Calculated properties

N substituting for S in TaSTe (P-6m2) (12.5% N) was studied in PBE+D3(BJ) (remark: doubtful), where its N(E) within ~0.4 eV of E_F equals 0.792 states/eV per atom. A substitutional Hf impurity at the Ti site in Co4TiSc (F-43m, No. 216) (1 out of 4) was studied in DFT-PBE, where its lattice constant a equals 6.796 Å, its doped-site bond distance d_avg, averaged over the 16 nearest neighbours equals 2.872 Å and its volume change per atom equals 1.186 %. Bi4O4TeSe (Cmmm, No. 65) was studied in HSE06@PBE, where its theoretical E_gap equals 0.75 eV. A neutral Ti monovacancy in Pt2TiSe6 (P-3m1, No. 164) (36-atom host supercell, chemical potentials taken from the elemental phases) was studied in MACE-MPA-0 (machine-learned potential) (remark: doubtful: it includes the strain energy of another functional's geometry), where its E_f equals 3.98 eV. The (110) surface of B2 KCl (Pm-3m) (10.8 Å film) was studied in PBE+D4, where its electron affinity χ equals 1.35 eV. Experiment gives KCl (Fm-3m) an electron affinity of 0.413 eV. Sc2Se2Te(100) (I-4m2, No. 119) (film thickness 4.1 Å) was studied in DFT-PBE, where its VBM depth below vacuum equals 5.60 eV. Within DFT (LDA), ordered Hg0.5Zn0.5Se(11-20) (P3m1, No. 156) (film thickness 8.5 Å) is found to have a VBM depth below vacuum of 5.89 eV. NbTiS4 (P-6m2) was studied in r²SCAN+D3(BJ), where its lattice constant a equals 3.332 Å and its c lattice constant equals 12.09 Å. Within DFT-r2SCAN, Ti2ZrN2O (I4mm, No. 107) is found to have a V/N of 10.6 Å3/atom. Within SCAN, rock-salt PbSe(001) (Fm-3m, No. 225) (film thickness 18.3 Å) (remark: doubtful: it includes the strain energy of another functional's geometry) is found to have a surface energy γ of 0.23 J m-2. PdCo6(100) (C2/m, No. 12) (film thickness 11.7 Å) was studied in MEAM (force field), where its surface energy γ equals 2.33 J m-2. Within DFT-PBE, NiFeB2(010) (Amm2, No. 38) (film thickness 7.3 Å) is found to have a mean nearest-neighbour distance of 1.934 Å, a vertical distance between the film's topmost and bottommost nuclei of 5.793 Å and a minimum nearest-neighbour distance of 1.734 Å. Within PET-OMAD-S (machine-learned potential), Ga3AlIn2N6 (Cm, No. 8) is found to have a V/N of 12.5 Å3/atom. The (010) surface of ScTaO4 (P-1) (10.2 Å film) was studied in revTPSS (remark: doubtful: it includes the strain energy of another functional's geometry), where its surface energy γ equals 1.94 J m-2. Within PET-OMat-S (machine-learned potential), MoTa5C6(100) (C2/m, No. 12) (film thickness 4.7 Å) is found to have a surface energy γ of 2.89 J m-2. Within DFT-PBE, tetragonal TiSrO3(100) (I4/mcm, No. 140) (film thickness 8.2 Å) is found to have an electron affinity χ of 3.73 eV. Experimentally, TiSrO3 (Pm-3m) has an electron affinity of 3.9 eV.